| Crystal | Space group | Case | Method | Remark | Result | measured |
|---|---|---|---|---|---|---|
| calcite CaCO3 | - | - | GGA-PBEsol | - | B0 81 GPa | bulk modulus = 73.3 GPa (calcite, 298 K) |
| NiRu3 | C2/m, monoclinic | - | r²SCAN | - | calculated band gap Eg 0.00 eV | - |
| ordered CoPSe0.25S0.75 | R3, rhombohedral | - | evGW0@PBEsol | - | calculated band gap Eg 1.75 eV | - |
| Li3AsSe3S | Cm, monoclinic | - | HSE | - | ρ 3.292 g/cm^3; ⟨dNN⟩ 2.332 Å; lattice parameter along the a axis 8.267 Å; cell parameter along the b axis 8.298 Å; unit-cell parameter c 6.734 Å; β angle of the conventional unit cell 127.2 deg | - |
| ordered CoGeS0.5Te1.5 | R3m, rhombohedral | - | r²SCAN | without LO-TO splitting | ω_max(Γ) 302 cm⁻¹ | - |
| Ca2ZnAl3 | R-3m, rhombohedral | - | GGA-PBEsol | - | intrinsic resistivity at 300 K 12.8 μΩ·cm | - |
| ReRu2 | P63/mmc | - | HSE | - | D(E) averaged from about 0.2 eV below to about 0.2 eV above EF 0.560 states/eV per atom | - |
| Ta2V | I4/mmm, tetragonal | - | DFT-LDA | - | cell volume per atom 15.7 Å^3/atom | - |
| NaAgHgSiTe4 | I-4 | - | HISS | - | electron band mass 0.15 m0 | - |
| CoCu2Al3 | C2/m | - | MS-B86bl | - | D(E) averaged from about 0.4 eV below to about 0.4 eV above EF 0.378 states/eV per atom | - |
| Y2S3 | C2/m, monoclinic | - | HSE | - | mean distance d_avg of the 6 nearest atoms from the Y site 2.743 Å | - |
| Sc2RuPd | P4/mmm, tetragonal | in the Sc2RuNi lattice | GGA-PBEsol | doubtful | avg. Fermi velocity vF 4.775 10⁵ m/s | - |
| FeCoNi2 | P4/mmm, tetragonal | -2% biaxial strain parallel to (001) | DFT-LDA | - | cell volume per atom 10.0 Å^3/atom | - |
| W5Mo4 | C2/m, monoclinic | - | HSE | - | D(E) averaged from about 0.2 eV below to about 0.2 eV above EF 0.358 states/eV per atom | - |
| Nb2Ag | Fmmm, orthorhombic | - | HSE | - | calculated band gap Eg 0.00 eV | - |
| LiBaP | P4/nmm | on the lattice of LiBaAs | r²SCAN | - | calculated band gap Eg 0.73 eV | - |